Simulation summary

| Compound | Space group | Method | Remark | Result | experimental value |
|---|---|---|---|---|---|
| sulvanite Cu3VS4 | P-43m | PBEsol, harmonic, on the crystal relaxed again in that | without LO-TO splitting | maximum zone-center phonon frequency (no LO-TO splitting) 451 cm^-1 | - |
| α-CaF2 | - | MS2 | - | heat of formation -3.94 eV/atom | formation enthalpy -1219.6 kJ/mol (fluorite, 298 K) |